Simulation summary

Within r2SCAN+rVV10 with HSE06 band edges, RbH(100)/Si(100) is found to have a VBO (RbH − Si) of -0.567 eV and a CBO (RbH − Si) of 2.22 eV.